Calculated properties

DFT (PBEsol) gives Mo2WGe3Si3 (space group Cm) a density of states within about 0.4 eV of the Fermi level of 0.184 states/eV per atom.

hybrid DFT (HSE06) predicts that CrV8(100) (space group I4/mmm) (17.7 Å film) has a work function of 3.69 eV.

DFT (r2SCAN) gives HfLaSbO6(11-20) (space group P312) (10.8 Å film) an electron affinity of 3.74 eV.

DFT (LDA) gives a neutral P-site vacancy (site 2 of 2) in Rb2P3 (space group Fmmm) (30-atom cell, P-rich) (remark: doubtful: it includes the strain energy of another functional's geometry) a formation energy of 1.84 eV.

DFT (r2SCAN) gives Au2PdTi(100) (space group Pmmn) (7.0 Å film) a mean distance to the nearest neighbour of 2.694 Å, a distance between the film's outermost nuclei of 4.882 Å and a shortest distance between two atoms of 2.608 Å.

hybrid DFT (HSE06) gives the (001) surface of Mg2PdSn2 (space group I41/amd) (14.7 Å film) a calculated band gap of 0.00 eV.

DFT (r2SCAN) predicts that the (001) surface of stishovite (SiO2) (space group P42/mnm) (9.4 Å film) has a surface energy of 2.95 J/m2. When SiO2 (phase not stated) is measured, the mean surface energy is 0.287 J/m² (surface free energy in vacuo).

DFT (PBEsol) gives Hg substituting for In (site 1 of 2) in AlGaInSb3 (space group P3m1) (1 in 6) a substitution energy of 0.59 eV.